HF with added CF₃CO₂H (10000 Pa, 250 °C) by PySCF (B3LYP, small basis) (remark: the pressure is the additive's, beside 1,000 Pa of HF) -> helper's saddle energy on nitride -0.44 eV, helper's share of the nitride's rate 0.87, helper's saddle energy on oxide 0.11 eV, log10 of the nitride's etch rate in nm/min -1.32, log10 of the selectivity for nitride 2.67